DFT results

We ran optB86b-vdW on an antiparallel bilayer of CdI₂-type ZnBr₂ on ZrS₂ with AbC BaC stacking (stacking notation starts at the bottom, capitals mark anions, common in-plane lattice imposed on the layers) (remark: not checked against measurements; sensitive to the choice of valence shells) and found that its energy relative to AbC AcB stacking is 10.84 meV per unit cell and its interlayer spacing between the facing atomic planes is 3.163 Å.